rhombohedral F4HK5 (R-3m) | DFT-PBEsol | average volume per atom: 19 Å³ per atom
orthorhombic Fe7Ni (Pmmm) | DFT-PBEsol | formation energy from the elements: 0.0 eV atom⁻¹